Simulation summary

r²SCAN with HSE06 band edges gives the point defect Mg_Ca in Ca2(Se2O5)(SeO3) in P-1, triclinic (site 2i at 0.21 0.34 0.04, in the growth that favours it most) (remark: further charges may be stable) a midgap formation energy of 0.49 eV.
DD-RSH-CAM gives the point defect H_i in Mg2GeO4 in Imma, orthorhombic a (+/-) transition level above the valence band of 5.91 eV and a (+/-) transition level below the conduction band of 1.00 eV.
DFT (r2SCAN) predicts that La2Rh6B(110) surface in Fm-3m, cubic (top layer 4 Rh, then La2Rh2B and, on the other side, top layer La2Rh2B, then 4 Rh) has a γ_avg of 1.81 J m⁻² and a mean tensile surface stress τ (in-plane average) of 1.2 N/m.
r²SCAN with HSE06 band edges gives C on N's site in Ba3ZnON2 in P4/mmm an unpaired-spin count for q = +1 of 2, an unpaired-spin count for q = 0 of 1 and an unpaired-spin count for q = -1 of 0.00.
r²SCAN+rVV10 gives BaAg4Te3(100) surface in P4/mmm, tetragonal (top layer a half layer of Ag2Te2, then BaAg2Te, from the bulk band edges) an ionization potential (IP) of 5.03 eV.
DFT (r2SCAN) predicts that the point defect V_Eu⁰ in EuPdP in P63/mmc, hexagonal (Eu-rich) has a formation energy of 4.47 eV.
hybrid DFT (HSE06) gives a nearest-neighbor V_Sc–H_i pair in cubic Sc2O3 in Ia-3, cubic (remark: the host may rearrange around v_Sc–H_i(+2)) a total magnetic moment in charge state +2 of 2 μ_B.
r²SCAN+rVV10 gives ordered Cd0.5Zn0.5Te0.25Se0.75(101) surface in C2, monoclinic (top layer ZnSe, then Cd2TeSe) a shift of the outer Zn atoms toward the vacuum, relative to the slab midplane of -0.53 angstrom and a shift of the outer Se atoms toward the vacuum, relative to the slab midplane of 0.13 angstrom.
r²SCAN with HSE06 band edges gives the point defect Mg_Cu in CuInZrSe3 in Cmcm, orthorhombic a (+/0) donor level above the valence band of 0.79 eV and a (+/0) donor level below the conduction band of 0.00 eV.
r²SCAN with HSE06 band edges gives the point defect V_Ba in BaZn2(AsO4)2 in P21/c, monoclinic (in the growth that favours it most) a midgap formation energy of 2.45 eV.
DFT (r2SCAN) gives the point defect V_Zr⁰ in Zr3GeO in Cmcm, orthorhombic (site 8f at 0 0.36 0.05, Zr-rich) a formation energy of 2.34 eV.
r²SCAN+rVV10 predicts that Ba8As5Se(101) surface in I-4, tetragonal (top layer a half layer of As, then Ba and Se and, on the other side, top layer a half layer of As, then Ba, As, 2 Ba, As, Ba, As, Ba and As) has a γ_avg of 0.76 J m⁻² and a mean tensile surface stress τ (in-plane average) of -0.2 N/m.